Computed values

According to optB88-vdW//rev-vdW-DF2, MoF5* + B* → MoF4* + BF* on Mo(110) predosed to 23.2 B per nm² (1.12 nm² of surface per periodic cell) (remark: the same calculation in rev-vdW-DF2 missed its lab check on clean surfaces' barriers; the barrier may be too high, as the path starts above the reactants' lowest state; only an estimate, as no saddle converged) has an energy of the transition state less that on the clean surface, both relative to the gas of 1.36 eV.
According to r2SCAN+rVV10//rev-vdW-DF2, the transfer of one hydrogen atom from N2H4* to the surface, leaving NH2NH*, on Ru(0001) initially covered with 1.9 Cp rings/nm² (1.59 nm² of surface per periodic cell) (remark: the same calculation in rev-vdW-DF2 missed its lab check on clean surfaces' barriers; the clean surface's cell may differ in width) has an energy of the transition state less that on the clean surface, both relative to the gas of 0.41 eV.
According to optB88-vdW//rev-vdW-DF2, the reaction AlH3(N(CH3)3)* → AlH2(N(CH3)3)* + H* on Ir(111) precovered with 11.6 F per nm² (1.03 nm² of surface per periodic cell) (remark: the same calculation in rev-vdW-DF2 missed its lab check on clean surfaces' barriers; the saddle has no imaginary mode on a rigid slab; the clean surface's value is doubtful) has an energy of the transition state less that on the clean surface, both relative to the gas of -2.32 eV.
At the RPBE//rev-vdW-DF2 level, the reaction HCl* → Cl* + H* on Rh(111) precovered with 6.0 N per nm² (1.01 nm² cell) (remark: the layer has a lower arrangement that the search missed; the layer rearranges into a lower form than its reference; the clean surface's value is doubtful) shows an energy of the transition state less that on the clean surface, both relative to the gas of -0.09 eV.
According to RPBE//rev-vdW-DF2, the reaction Mo((CH3)3CN)2(N(CH3)2)2* → Mo((CH3)3CN)(N(CH3)2)2* + (CH3)3CN* on Si-terminated tetragonal MoSi2(112) precovered with 15.7 Si per nm² (1.65 nm² of surface per periodic cell) (remark: the surface itself rearranges; the layer rearranges into a lower form than its reference; the search may have missed a lower arrangement of the layer; the layer is metastable; the clean surface was searched harder than the layer; only an estimate, as no saddle converged; it binds differently on the clean surface; the clean surface's value is doubtful) has an energy of the transition state less that on the clean surface, both relative to the gas of -0.54 eV.
At the r2SCAN+rVV10//rev-vdW-DF2 level, Al(CH3)3* dissociation to Al(CH3)2* + CH3* on the Al termination of θ-CuAl2(001) at a precoverage of 5.5 Cl atoms nm⁻² (1.46 nm² of surface per periodic cell) (remark: the same calculation in rev-vdW-DF2 missed its lab check on clean surfaces' barriers; the surface itself rearranges; the layer rearranges into a higher form than its reference, and a lower one may exist; it binds differently on the clean surface) shows an energy of the transition state less that on the clean surface, both relative to the gas of 0.87 eV.
According to r2SCAN+rVV10//rev-vdW-DF2, the reaction Ni(iPr-amd)2* → Ni(CH3CH(CH3)NC(CH3)NC(CH3)CH3)(iPr-amd)* + H* on Al/Ni-terminated NiAl(110) precovered with 0.6 iPr-amd per nm² (1.64 nm² cell, iPr-amd: N,N'-diisopropylacetamidinate) (remark: the same calculation in rev-vdW-DF2 missed its lab check on clean surfaces' barriers; the clean surface was searched harder than the layer; it binds differently on the clean surface) has an energy of the transition state less that on the clean surface, both relative to the gas of 1.04 eV.
According to rev-vdW-DF2, the reaction Ni(iPr-amd)2* → Ni(CH3CH(CH3)NC(CH2)NCH(CH3)CH3)(iPr-amd)* + H* on Ni/Si-terminated NiSi(111) precovered with 2.6 Si per nm² (1.54 nm² cell, iPr-amd: N,N'-diisopropylacetamidinate) (remark: this method missed its lab check on clean surfaces' barriers; the clean surface was searched harder than the layer; it binds differently on the clean surface) has an energy of the transition state less that on the clean surface, both relative to the gas of 1.56 eV.